DFT results

Crystal & Symmetry & Case & Theory & Length of lattice vector a [Å] & Unit cell dimension b [Å] & Unit-cell parameter c [Å] & Crystal density [g/cm^3] & Average nearest-neighbor distance ⟨d$_{NN}$⟩ [Å] & Shortest Mg–neighbor distance in the first coordination shell [Å] \\
\hline
AgMg$_{2}$GaSe$_{4}$ & Pmn2$_{1}$ & +2.4% biaxial strain in the (010) plane & r²SCAN & 8.658 & 6.926 & 6.983 & 4.300 & 2.496 & 2.581 \\